Calculated properties

Crystal; Symmetry; Method; net magnetization [Bohr magnetons per atom]
MnCaC; P4/nmm; DFT (r2SCAN); 0.00
manganese oxyhydroxide; Pmn2₁; r2SCAN+U; 0.00